Simulation summary

At the HSE level, InGeP (P3m1) (ε_biax = -0.75% in the (0001) plane) shows a strain perpendicular to the (0001) plane of 0.374 %.